According to GGA-PBEsol, MgY3N (Pm-3m) (+3% biaxial strain in the (001) plane, other dimensions held) has a lowest q = 0 optical phonon frequency ν_opt (minus sign if imaginary) of 116.7 cm-1.
According to GGA-PBEsol, CoPdNi4 (F-43m) has a lowest q = 0 optical phonon frequency ν_opt (minus sign if imaginary) of -28.13 cm-1.